crystal  space group  system  method  remark  result
ordered Cs₀.₅Rb₀.₅NaS  P4mm  -  PET-OMAD-S+D3(BJ) (machine-learned potential)  without LO-TO splitting  highest zone-center phonon 234 cm⁻¹
Ag₂CdGeS₃Se  Cm  -  DFT (r2SCAN)  -  formation energy -0.43 eV per atom
LuScB2O6  R-3  +1% uniaxial strain along [0001], other dimensions held  DFT-PBEsol  -  theoretical smallest direct gap 4.453 eV
ordered NiGa₀.₅Al₀.₅  P4/mmm  -  DFT (r2SCAN)  -  formation energy -0.54 eV per atom
IrPt₃Si₂  Cm  -  vdW-DF-cx  -  theoretical band gap 0.00 eV
HfScZnGa  F-43m  -  DFT-PBEsol  -  theoretical band gap 0.00 eV
Ag₂PbS₂Se₂Sn  C2  -  DFT (r2SCAN)  -  mean distance from Ag to its 4 nearest neighbours 2.706 Å
Mg2Al3InSe8  R-3m  -  DFT-PBEsol  -  shear modulus (Hill average) 25.00 GPa; Young's modulus (Hill average) 66.37 GPa; highest zone-centre vibration of the computed cell 350.2 cm⁻¹; energy of mixing from MgAl2Se4 and MgIn2Se4 in the Fd-3m structure 7.861 meV/atom; Poisson's ratio (Hill average) 0.327; longitudinal speed of sound in a polycrystal 4.636 km/s